Calculated properties

| Compound | Space group | System | Theory | Remark | Electron capture cross section by direct multiphonon emission at 300 K for the defect in charge state -2 [cm²] |
|---|---|---|---|---|---|
| 4H-SiC | P63mc | vacancy of Si next to interstitial H, on the quasi-cubic site of Si, net spin 1 μB at charge -2 and 0 μB at charge -3 | DD-r2SCAN + one-dimensional multiphonon theory with HSE06 coupling | such values missed their lab check badly, and real capture can be far faster | 9.1e-20 |